With r2SCAN, we obtain for delafossite AgAlO2 (R-3m) (at 3 GPa) a bulk modulus K of 189 GPa.